Calculated properties

Q: What does LDA give for CoNiSn2 (space group Pmm2) (+2.4% uniaxial strain along [100], other dimensions held)?
A: The N(E) within ~0.2 eV of EF is 0.672 states/eV per atom, the average Fermi velocity is 2.721 10⁵ m/s, the spin polarisation near the Fermi level is -48.37 % and the largest local spin magnetic moment μ_spin is 0.378 μ_B.

Q: What does MS2 give for Nb2TiPdSi4 (space group #6)?
A: The N(E) within ~0.2 eV of EF is 0.402 states/eV per atom.

Q: What does WC give for NiCu4 (space group #166) ([0001] axis strained uniaxially by +1.2%)?
A: The N(E) within ~0.2 eV of EF is 0.471 states/eV per atom.

Task: estimate the PBEsol result for NbWTe4 (space group #187) (biaxially strained by +2% in the (0001) plane, cell otherwise fixed).
Answer: N(E) within ~0.2 eV of EF 0.551 states/eV per atom

Task: estimate the r2SCAN result for SiSn (space group #225) (+1.5% (001) biaxial strain).
Answer: N(E) within ~0.2 eV of EF 0.519 states/eV per atom, average Fermi velocity 12.76 10⁵ m/s, E_strain 6.419 meV atom⁻¹ and half-trace of the in-plane stress tensor (compression negative) 2.899 GPa

Q: What does PBEsol give for Ag2Nb2O3Se3 (space group #146)?
A: The N(E) within ~0.2 eV of EF is 0.531 states/eV per atom.

Q: What does LAK give for VWCN (space group #160)?
A: The N(E) within ~0.2 eV of EF is 0.414 states/eV per atom and the average Fermi velocity is 4.731 10⁵ m/s.

Q: What does vdW-DF-C09 give for MnNiCoPd (space group #99)?
A: The N(E) within ~0.2 eV of EF is 1.026 states/eV per atom, the average Fermi velocity is 2.463 10⁵ m/s, the spin polarisation near the Fermi level is -63.42 % and the largest local spin magnetic moment μ_spin is 3.558 μ_B.

Task: estimate the PBEsol result for CoPt2Fe (space group #166) (remark: doubtful).
Answer: N(E) within ~0.2 eV of EF 0.948 states/eV per atom, average Fermi velocity 3.649 10⁵ m/s, spin polarisation near the Fermi level -60.39 % and largest local spin magnetic moment μ_spin 2.823 μ_B

Q: What does r²SCAN+rVV10 give for A15 Nb3Sb (biaxially strained by +2% in the (111) plane, cell otherwise fixed)?
A: The N(E) within ~0.2 eV of EF is 0.529 states/eV per atom.

Task: estimate the PBEsol result for TaNbWC3 (space group #44).
Answer: N(E) within ~0.2 eV of EF 0.396 states/eV per atom

Task: estimate the PBEsol result for CoNiPAs (space group Pmm2) (at 8 GPa).
Answer: N(E) within ~0.2 eV of EF 0.556 states/eV per atom

Q: What does PBE+D2 give for Ti2O3 (space group #167) (constrained to the V2O3 lattice)?
A: The N(E) within ~0.2 eV of EF is 0.510 states/eV per atom.

Q: What does PBEsol give for Sr3Zr3Co2Ni2 (space group #8) (-0.5% (100) biaxial strain)?
A: The N(E) within ~0.2 eV of EF is 0.986 states/eV per atom, the E_strain is 0.396 meV atom⁻¹ and the half-trace of the in-plane stress tensor (compression negative) is -0.412 GPa.

Task: estimate the PBE result for BaPd2SbBi (space group #25).
Answer: N(E) within ~0.2 eV of EF 0.558 states/eV per atom

Task: estimate the PBE result for Na6CSe (space group P-6m2).
Answer: N(E) within ~0.2 eV of EF 0.215 states/eV per atom

Q: What does r2SCAN give for Ge2BiSbS5 (space group #160)?
A: The N(E) within ~0.2 eV of EF is 0.107 states/eV per atom.

Task: estimate the TPSS result for RhCo (space group #166).
Answer: N(E) within ~0.2 eV of EF 1.408 states/eV per atom, average Fermi velocity 3.711 10⁵ m/s, spin polarisation near the Fermi level -28.54 % and largest local spin magnetic moment μ_spin 1.821 μ_B

Task: estimate the PBE result for Ir5Ni2Pt (space group #6) (at 6 GPa).
Answer: N(E) within ~0.2 eV of EF 1.368 states/eV per atom

Q: What does PBE give for HfNbGa4 (space group Pmmm) (on the lattice of HfVGa4)?
A: The N(E) within ~0.2 eV of EF is 0.437 states/eV per atom.

Q: What does rVV10 give for B2 MgSc ([110] axis strained uniaxially by -2%)?
A: The N(E) within ~0.2 eV of EF is 1.262 states/eV per atom and the average Fermi velocity is 2.930 10⁵ m/s.

Task: estimate the r²SCAN+rVV10 result for PtRhAl4 (space group #123).
Answer: N(E) within ~0.2 eV of EF 0.390 states/eV per atom

Q: What does LDA give for MoReS2Se2 (space group P-6m2) (+0.5% biaxial strain in the (0001) plane)?
A: The N(E) within ~0.2 eV of EF is 0.509 states/eV per atom.

Task: estimate the r²SCAN+D3(BJ) result for CuSe (space group #129).
Answer: N(E) within ~0.2 eV of EF 0.678 states/eV per atom, average Fermi velocity 4.692 10⁵ m/s and energy relative to the P63/mmc phase 49.35 meV atom⁻¹